[ωB97M-V//ωB97X-D3(BJ)] the gas-phase dissociative ionization e⁻ + GeHFCl → GeFCl⁺ + H + 2 e⁻ (remark: not checked against measurements): 0 K thermochemical threshold energy = 11.81 eV
[B2GP-PLYP-D3(BJ)//ωB97X-D3(BJ)] dipolar dissociation (DD) channel e⁻ + SnBrI2 → I⁻ + [SnBrI]⁺ + e⁻ (gas phase) (remark: not checked against measurements): 0 K thermochemical threshold energy = 7.03 eV
[ωB97M-V//ωB97X-D3(BJ)] gas-phase dissociative ionization e⁻ + SeMe(NHMe) → SeMe⁺ + NHMe + 2 e⁻ (remark: not checked against measurements): 0 K thermochemical threshold energy = 11.03 eV
[PBE0-D3(BJ)//ωB97X-D3(BJ)] gas-phase dissociative ionization e⁻ + Et2S2 → CH3CH2SSCH2CH2 + H⁺ + 2 e⁻, parent molecule: diethyl disulfide (remark: not checked against measurements): 0 K thermochemical threshold energy = 17.74 eV
[r²SCAN-D4//ωB97X-D3(BJ)] gas-phase DEA pathway from Mg(OH)2 to the fragment anion OH⁻ and its neutral counterpart Mg(OH) (remark: not checked against measurements): 0 K thermochemical threshold energy = 2.85 eV
[PBE0-D3(BJ)//ωB97X-D3(BJ)] gas-phase dissociative electron attachment e⁻ + FeCp(CO) → Fe(CO) + Cp⁻ (remark: not checked against measurements; a ground state's spin is unsure): 0 K thermochemical threshold energy = 2.20 eV
[PBE0-D3(BJ)//ωB97X-D3(BJ)] the gas-phase ion-pair formation e⁻ + i-C3F7 → CF3CF⁻ + CF3⁺ + e⁻, parent molecule: heptafluoroisopropyl radical (remark: not checked against measurements): 0 K thermochemical threshold energy = 11.03 eV
[ωB97M-V//ωB97X-D3(BJ)] dissociative ionization of gaseous RhClBr2 into RhClBr + Br⁺ + 2 e⁻ by electron impact (remark: not checked against measurements; a ground state's spin is unsure): 0 K thermochemical threshold energy = 13.21 eV
[CCSD(T)//ωB97X-D3(BJ)] gas-phase DEA pathway from Ge(SH)4 to the fragment anion SH⁻ and its neutral counterpart Ge(SH)3 (remark: not checked against measurements): 0 K thermochemical threshold energy = 0.87 eV
[ωB97M-V//ωB97X-D3(BJ)] gas-phase dissociative ionization e⁻ + nHexNH2 → CH3CH2CH2CH2CH2CHNH2 + H⁺ + 2 e⁻, parent molecule: hexylamine: 0 K thermochemical threshold energy = 17.31 eV
[r²SCAN-D4//ωB97X-D3(BJ)] gas-phase dissociative ionization e⁻ + Se(OH)(OEt) → Se(OH)⁺ + OEt + 2 e⁻ (remark: not checked against measurements; a structure keeps a stray imaginary mode): 0 K thermochemical threshold energy = 11.33 eV
[ωB97M-V//ωB97X-D3(BJ)] gas-phase ion-pair formation e⁻ + NbMe → Nb⁺ + CH3⁻ + e⁻ (remark: not checked against measurements; an atom's spin-orbit lowering may be too small): 0 K thermochemical threshold energy = 9.06 eV
[B2GP-PLYP-D3(BJ)//ωB97X-D3(BJ)] the gas-phase dissociative ionization e⁻ + GeCl(OH)3 → GeCl(OH)2 + OH⁺ + 2 e⁻ (remark: not checked against measurements): 0 K thermochemical threshold energy = 17.28 eV
[B2GP-PLYP-D3(BJ)//ωB97X-D3(BJ)] the gas-phase dissociative ionization e⁻ + SeI4 → SeI3⁺ + I + 2 e⁻ (remark: not checked against measurements): 0 K thermochemical threshold energy = 8.23 eV
[CCSD(T)//ωB97X-D3(BJ)] gas-phase dipolar dissociation e⁻ + Zn(SiH3) → Zn⁺ + SiH3⁻ + e⁻ (remark: not checked against measurements): 0 K thermochemical threshold energy = 8.57 eV
[ωB97M-V//ωB97X-D3(BJ)] gas-phase dissociative electron attachment e⁻ + AsH2(tBu) → AsH2 + tBu⁻ (remark: not checked against measurements): 0 K thermochemical threshold energy = 2.52 eV
[B2GP-PLYP-D3(BJ)//ωB97X-D3(BJ)] gas-phase dissociative electron attachment e⁻ + C3H8 → iPr + H⁻, parent molecule: propane (remark: not checked against measurements): 0 K thermochemical threshold energy = 3.55 eV
[B2GP-PLYP-D3(BJ)//ωB97X-D3(BJ)] gas-phase dissociative electron attachment e⁻ + Al(iPr)2 → Al(iPr) + iPr⁻ (remark: not checked against measurements): 0 K thermochemical threshold energy = 1.79 eV
[B2GP-PLYP-D3(BJ)//ωB97X-D3(BJ)] dissociative electron attachment to gas-phase ZrClI yielding I⁻ and ZrCl (remark: not checked against measurements; a ground state's spin is unsure): 0 K thermochemical threshold energy = 1.17 eV
[r²SCAN-D4//ωB97X-D3(BJ)] GeF⁺ + Br + 2e⁻ channel in electron ionization of gaseous GeFBr (remark: not checked against measurements): 0 K thermochemical threshold energy = 11.34 eV
[r²SCAN-D4//ωB97X-D3(BJ)] the gas-phase ion-pair formation e⁻ + NtBu → (CH3)2CN⁺ (rearranged) + CH3⁻ + e⁻, parent molecule: tert-butylnitrene (remark: not checked against measurements): 0 K thermochemical threshold energy = 7.12 eV
[B2GP-PLYP-D3(BJ)//ωB97X-D3(BJ)] gas-phase dissociative electron attachment e⁻ + GaHEt2 → GaHEt + C2H5⁻ (remark: not checked against measurements): 0 K thermochemical threshold energy = 3.29 eV
[B2GP-PLYP-D3(BJ)//ωB97X-D3(BJ)] dissociative electron attachment to gas-phase MoCl5(NCO) yielding Cl⁻ and MoCl4(NCO) (remark: not checked against measurements): 0 K thermochemical threshold energy = -1.77 eV
[ωB97M-V//ωB97X-D3(BJ)] the gas-phase dissociative ionization e⁻ + Rh(C5Me5)(CO)2 → Rh(C5Me5)(CO) + CO⁺ + 2 e⁻ (remark: not checked against measurements; a ground state's spin is unsure): 0 K thermochemical threshold energy = 16.34 eV